PBEsol+D3 gives a sheet of BiSbSeTe2 (two monolayers in the same orientation, tellurium above selenium) (remark: doubtful) an IP of 4.75 eV.